He trapped at a vacancy of N in TiAlN2 [I4_1/amd, no. 141] (He surrounded by 2 Ti, 1 Al and 3 N) was studied in PBEsol on rescaled r²SCAN geometries (remark: not checked against measurements), where its vacancy trapping energy of interstitial helium neglecting zero-point energy (positive when trapping is favorable) equals 1.51 eV and its He–vacancy binding energy (relative to interstitial He, positive for attraction, with r2SCAN ZPE correction) equals 1.55 eV.